Q: What does PBEsol+D3(BJ) give for an atomically thin sheet of MgZnI₄ in P2/m (number of layers: 2)?
A: The mean electron mass is 0.52 electron masses.

Task: estimate the MS2 result for an atomically thin sheet of Cd₂I₃Cl in R3̄m (number of layers: 3).
Answer: mean electron mass 0.44 electron masses

Q: What does r²SCAN+D4 give for InAlS₃ in R32?
A: The mean electron mass is 0.17 electron masses.

Q: What does GGA-PBEsol give for NaLi2Sc3N3Cl3 in Cm (remark: doubtful)?
A: The mean electron mass is 0.90 electron masses.

Task: estimate the r²SCAN+rVV10 result for CdI2 in R3m (remark: doubtful: the result may have an error that comes from the set-up or the analysis).
Answer: mean electron mass 0.58 electron masses

Q: What does mBJ give for ZrSiN₂O in Cm?
A: The mean electron mass is 1.92 electron masses.

Q: What does DFT-LDA give for an atomically thin sheet of lead tetrafluoride (PbF₄) in I4/mmm (1-layer-thick film)?
A: The mean electron mass is 1.07 electron masses.

Task: estimate the GGA-PBEsol result for Zr₂GeSi₃O₁₂ in P2.
Answer: mean electron mass 1.00 electron masses